Computed values

At the GGA-PBEsol level, brannerite-type ZnV2O6 (under uniaxial strain of -1.2% in the [010] direction) shows a directionally averaged hole effective mass (harmonic mean) of 1.223 m0, a strain-induced change in total energy of 0.737 meV atom⁻¹ and a stress along the uniaxial loading direction (positive for tension) of -1.705 GPa.

At the GGA-PBEsol level, trigonal GaAl2 (space group P-3m1, No. 164) (-1.2% (0001) biaxial strain) (remark: doubtful: the k-mesh, or the interpolation on it, may be too coarse) shows a c of 7.074 Å, a mass density of 4.187 g/cm^3, a mean NN distance of 2.830 Å, a distance from gallium to the closest atom in its first coordination shell of 2.830 Å, a longest Ga–X distance (X = first-shell neighbor) of 2.881 Å and an ε_⊥ (normal to the (0001) plane) of 0.531 %.

According to GGA-PBEsol, trigonal CdZn3S3Se (space group P3m1, No. 156) (+3% (0001) biaxial strain) has a min. optical phonon freq. at Γ (imag. as negative) of 40.62 1/cm.

At the PBE+D3(BJ) level, monoclinic Bi2Sb4Se2Te7 (space group C2/m, No. 12) shows an average volume per atom of 31 Å3/atom.